Calculations on LaGe₂TaO₈ (I4̄) with B3LYP yield a computed bandgap of 5.07 eV.

Calculations on CaSr₂Sb₂ (P3̄m1) with DFT-HSE06 yield a computed bandgap of 0.93 eV.

In the lab, Sc2S3 (Fddd) shows a band gap of 2.8 eV. Calculations on Sc2S3 (P-3m1) with rev-vdW-DF2 yield a computed bandgap of 1.51 eV.

With DFT-r2SCAN, we obtain for InGa₂P₃ (I4̄m2) (pressurized to 4 GPa) a computed bandgap of 1.73 eV.

Calculations on K2ThSnSe4 (P2/m) with rev-vdW-DF2 yield a computed bandgap of 1.24 eV.

Measurements on unstrained CoAs2 (P21/c) find a band gap of 0.35 eV (thermal gap, approximate). With DFT-HSE06, we obtain for monoclinic cobalt diarsenide (uniaxially strained by -1% along [010]) a computed bandgap of 0.26 eV.

Calculations on LiTlZrF₆ (P312) ((0001)-plane biaxial strain: +3%, cell clamped out of plane) with AM05 yield a computed bandgap of 5.70 eV.

Calculations on BaLa₂HfO₆ (R3) (cell parameters taken from SrLa₂HfO₆) with rMGGAC yield a computed bandgap of 4.87 eV.